First-principles data

formula & system & theory & Hirshfeld charge q(Zr) [e] & Hirshfeld atomic charge of each Cl [e] & Hirshfeld charge on the hexamethyldisilazide ligand [e] & Hirshfeld spin on Zr & Hirshfeld spin density on each chlorine atom & Hirshfeld spin population on the bis(trimethylsilyl)amido ligand \\
\hline
gaseous ZrCl3(hmds)⁺ & doublet, cation of: (bis(trimethylsilyl)amido)trichlorozirconium & ωB97X-D3(BJ) & 0.70 & -0.10 & 0.60 & 0.03 & 0.01 & 0.94 \\